Computed values

RbScO2 [P63/mmc] (-4.5% biaxial strain in the (0001) plane) was studied in PBE, where its hole mass (harmonic mean over directions) equals 1.211 m_e, its energy relative to the unstrained cell equals 54.49 meV/atom and its mean in-plane stress, positive in tension equals -13.74 GPa. Within rev-vdW-DF2, MgPbO2 [P4mm] is found to have a hole mass (harmonic mean over directions) of 1.458 m_e. Within PBE+D3(BJ), Ga2TeSe [P-3m1] (remark: doubtful: the gap is so narrow that the bands may be inverted) is found to have a hole mass (harmonic mean over directions) of 0.107 m_e. HgBe2S3 [P6_3mc] was studied in PBE, where its hole mass (harmonic mean over directions) equals 0.583 m_e, its shear modulus (Hill average) equals 37.90 GPa, its Young's modulus (Hill average) equals 96.64 GPa, its elastic constant C11 equals 109.4 GPa and its elastic constant C12 equals 43.26 GPa.